DFT-PBEsol gives Hg3 S2 Se1 in P6₃mc (+3% biaxial strain in (0001), no Poisson relaxation) an energy relative to the unstrained cell of 17.46 meV/atom and a mean in-plane stress, positive in tension of 3.329 GPa.